Formula; Space group; System; Functional; Remark; Result
Ti14Ge3N12; P-6m2; -; DFT-r2SCAN; -; "modulus of rigidity 152 GPa; elastic modulus 377 GPa"
In4SbAsP2; I-4; (101) face; r²SCAN+rVV10; -; γ_surf 0.84 J m⁻²
ScCu4Ga; F-43m; -; DFT (LDA); -; cell volume per atom 12.9 Å3/atom
SiOTe; P21/c; -; DFT-HSE06; -; "computed smallest valence-to-conduction band separation at the same k-point 2.69 eV; computed E_g (with SOC) 2.37 eV"
CsNbB2O6; Pmn21; -; DFT-r2SCAN; -; "crystal density 3.86 g/cm^3; ΔE vs. competing phases -12 meV per atom; cohesive energy per atom 6.37 eV/atom"
MgScGaO4; P2/m; -; DFT-r2SCAN; -; bulk modulus B_0 171 GPa
InRe3N6; P31; -; DFT-HSE06; -; computed band gap 1.03 eV
Ga4GeSb2Te; I-42m; -; HSE06+D3; -; computed band gap 0.96 eV
Mn8Ga2Al7Sn; P4/nmm; -; DFT-r2SCAN; -; E_f -0.23 eV/atom
Nd3ZnAlO7; P63; -; DFT-r2SCAN; -; cell volume per atom 13.2 Å3/atom
Ag5Bi4Se4S5; I4/mmm; -; r²SCAN+rVV10; -; magnetization M 0.00 μ_B/atom
SrY2Zr6N9; C2/m; compare: mixture; LDA against the same mixture relaxed again; -; ΔE_LDA vs. competing-phase mixture 19 meV per atom
Cu2Th3S7; P63; -; DFT-r2SCAN; -; E_f -1.82 eV/atom
SnP2O7; P-1; (001) face; band alignment in G0W0 (on r²SCAN's bands); -; "G0W0 ionization potential 10.69 eV; electron affinity χ of the lowest-energy surface from G_0W_0 2.74 eV"
K2TaSe2; P63/mmc; -; r²SCAN+rVV10; -; magnetization M 0.00 μ_B/atom
Cu2CdGe4S10; I-42d; (105) face; DFT-r2SCAN; may be polar; γ_surf 0.53 J m⁻²
FeIr8; I4/mmm; (411) face; DFT-r2SCAN; -; γ_surf 2.75 J m⁻²
TaIr; P4/mmm; (201) face; DFT-r2SCAN; -; γ_surf 2.95 J m⁻²
ThAu2TlAl; P4/nmm; -; DFT-r2SCAN; -; bulk modulus B_0 98 GPa
Y2NiAg2; I4/mmm; (001) face; learned potential, on a structure that it relaxed and DFT didn't; -; "E_ads(H) from an ML potential on its own relaxed geometry without DFT relaxation -0.13 eV; E_ads of CO (MLIP energy and geometry, no DFT relaxation) -0.24 eV; MLIP-predicted ΔE_H* − ΔE_CO* on a structure relaxed with the MLIP only 0.11 eV"
Pb2InTe2Br; Immm; (010) face; r²SCAN+rVV10; -; γ_surf 0.29 J m⁻²
PtIr2O6; P42/mnm; (210) face; DFT-r2SCAN; -; γ_surf 1.86 J m⁻²
Mn2Fe3As4; P42/m; -; DFT-r2SCAN; -; "crystal density 6.79 g/cm^3; ΔE vs. competing phases 50 meV per atom; cohesive energy per atom 3.74 eV/atom; N(E_F) 0.33 per eV per atom"
Sr2YS3; C2/m; -; r²SCAN+rVV10; -; computed band gap 0.00 eV
Sr5Pt2CuAgSb4Cl2; R3m; -; r²SCAN+rVV10; -; "crystal density 6.37 g/cm^3; ΔE vs. competing phases 32 meV per atom; cohesive energy per atom 4.19 eV/atom; N(E_F) 0.36 per eV per atom"
BaGa2Te4; Fddd; -; r²SCAN+rVV10; -; computed band gap 1.10 eV
BeGaSiN3; Cc; -; DFT-r2SCAN; -; magnetization M 0.00 μ_B/atom
Li12Ni9Al26Si; P-3m1; -; BEEF-vdW; -; E_f -0.34 eV/atom
TiGeO4; P2/c; (021) face; DFT-r2SCAN; -; γ_surf 1.16 J m⁻²
Fe10Si6B; P-31m; -; DFT-r2SCAN; -; "largest site-resolved magnetic moment 1.96 μB; magnetization 1.09 T; abs(P(E_F)) 39 %; energetic preference for ferromagnetism over the lowest-lying alternative ordering 62 meV per magnetic atom"
MoHg6As7P7; R3; -; r²SCAN+rVV10; -; "modulus of rigidity 12 GPa; elastic modulus 32 GPa"
Al2CCl2; R-3m; -; r²SCAN+rVV10; -; E_f -0.89 eV/atom